First-principles data

[rev-vdW-DF2] unfunctionalized RuAl(110), ordered monolayer of the thiol C11H24OS (R-SH → RS* + ½ H2, R = 11-hydroxyundecyl), 2-molecule cell, 5.32 molecules/nm² (remark: this kind of calculation missed its lab check; r2SCAN+rVV10's magnetism here may be an artefact; such tilts were far too large): mean θ_tilt (tail axis to surface normal) = 14 °
[rev-vdW-DF2] adsorbate-free rutile-type GeO2(110), ordered monolayer of the sulfonic acid C18H38O3S (R-SO3H → RSO3* + H*, R = octadecyl, H* on a surface anion), 2-molecule cell, 3.74 molecules/nm² (remark: this kind of calculation missed its lab check; sensitive to the slab's thickness; such tilts were far too large): mean θ_tilt (tail axis to surface normal) = 48.5 °
[rev-vdW-DF2] clean tantalum (110) surface, ordered monolayer of the sulfonic acid C6H6O3S (R-SO3H → RSO3* + ½ H2, R = phenyl), 2-molecule cell, 4.35 molecules/nm² (remark: this kind of calculation missed its lab check; such tilts were far too large): mean θ_tilt (tail axis to surface normal) = 4 °
[rev-vdW-DF2] adsorbate-free rutile-type SnO2(110), ordered monolayer of the thiol C11H25NS (R-SH → RS* + H*, R = 11-aminoundecyl, H* on a surface anion), 2-molecule cell, 3.11 molecules/nm² (remark: this kind of calculation missed its lab check; sensitive to the slab's thickness; such tilts were far too large): mean θ_tilt (tail axis to surface normal) = 55.5 °
[rev-vdW-DF2] unfunctionalized TiC(100), ordered monolayer of the phosphonic acid C8H19O3P (R-PO(OH)2 → RPO3H* + ½ H2, R = octyl), 2-molecule cell, 3.06 molecules/nm² (remark: this kind of calculation missed its lab check; such tilts were far too large): mean θ_tilt (tail axis to surface normal) = 58 °
[rev-vdW-DF2] bare Ru(0001), ordered monolayer of the sulfonic acid C6H6O3S (R-SO3H → RSO3* + ½ H2, R = phenyl), 3.97 molecules per nm², 2 per cell (remark: this kind of calculation missed its lab check; such tilts were far too large): mean θ_tilt (tail axis to surface normal) = 1 °